First-principles data

CuGeP2 (space group I-42d), (110) surface plane, 5.6 Å thin film
functional: r2SCAN+D3(BJ)
specific surface energy: 1.20 J/m2

stannite-type SnZnAg2S4, O_S defect, sublattice concentration 1/16
functional: r²SCAN
substitution energy E_sub: -0.63 eV

titanium hafnium sulfide TiHfS4 (space group C2/m)
functional: r2SCAN+D3(BJ)
length of lattice vector a: 13.07 angstrom
cell length b: 3.519 angstrom
lattice parameter c: 6.092 angstrom
density: 4.754 g cm⁻³
average nearest-neighbour interatomic distance: 2.451 angstrom
mean interatomic distance between hafnium and its 6 nearest neighbouring atoms: 2.514 angstrom

Zn2MgS2Te (space group Imm2), (010) surface plane, 10.2 Å thin film
functional: HSE
specific surface energy: 0.40 J/m2